First-principles data

ordered Sc₀.₅Ga₀.₂₅Al₀.₂₅N (space group #10) ([100] axis strained uniaxially by -1%) was studied in GW (G0W0 from r²SCAN), where its theoretical minimum direct band gap equals 2.305 eV.